Computed values

## VWCr2(110) surface [Fm-3m, No. 225], slab thickness = 8.3 Å
r²SCAN results
density of states within about 0.2 eV of the Fermi level: 0.829 states/eV per atom

## YB6 [Pm-3m, No. 221]
r²SCAN+SOC results
density of states within about 0.4 eV of the Fermi level: 0.116 states/eV per atom

## Zr2Sn(100) surface [P4/nmm, No. 129], slab thickness = 6.1 Å
r²SCAN results
work function: 3.51 eV

## Zr2TiS6 [P-3m1, No. 164], N-on-S substitution (N_S) (site 2 of 3), sublattice concentration 1/24
r²SCAN+D3(BJ)-ATM results
remark: doubtful
net spin moment of the cell: 0.333 μB
largest spin moment on one atom: 0.054 μB